First-principles data

a-InGaZnO₄ model prepared by cooling at 270 K/ps, O atom (bonded to 2 In and 1 Ga at 1.86 to 2.13 Å), quenched structure 3, no defects / LAK on r²SCAN geometries (remark: such values missed their lab check; a learned potential made the glass) / NQCC C_Q for ¹⁷O 4.30 MHz
bare (1̄11) surface of monoclinic HfO₂, C atom (bonded to 2 H, C and Zn) of intact adsorbed ZnEt2, adsorbed at an areal density of 0.76/nm² / r²SCAN ΔSCF on r²SCAN+rVV10 geometries (remark: not checked against measurements) / core-level C 1s binding-energy shift (relative to C bonded to 2 H, C and Zn in gaseous ZnEt2) -0.60 eV / initial-state part of the C 1s shift (relative to C bonded to 2 H, C and Zn in gaseous ZnEt2) 0.67 eV / final-state (screening) part of the C 1s shift (relative to C bonded to 2 H, C and Zn in gaseous ZnEt2) -1.27 eV
OH-terminated amorphous SiO₂ (4.1 OH nm⁻²), dimethylbis(methylcyclopentadienyl)hafnium adsorbed on a full inhibitor layer of (dimethylamino)trimethylsilane (bound by SiMe3(NMe2) + H* → SiC3H9* + C2H7N; 2.8 per nm²), less one molecule per cell,, A = 1.45 nm², P = 10 Pa / transition-state theory on rev-vdW-DF2//r²SCAN+rVV10 (remark: not checked against measurements; one patch of a glass that a learned potential made; the slab has a lower form; with estimated vibrations) / log10 of the fractional coverage of physisorbed or chemisorbed intact molecules in equilibrium with the gas at 250 °C, not counting reactions -7.7
otherwise H-terminated Si(001)-2×1, band of the antisymmetric deformation of SiH3 bonded to Ge (mixed with the antisymmetric deformation of SiH3 bonded to Si; 2 modes per cell) at the reacting site after the step Si2H6(g) → SiH3* + SiH3* (at neighbouring atoms of two dimers in one row (bare Si and bare Ge)), 2.4 nm² per periodic cell / r²SCAN+rVV10 (remark: the product may have lower forms) / ω_harm (lowest mode of the band) 929 cm⁻¹ / harmonic wavenumber of the highest mode in the band 943 cm⁻¹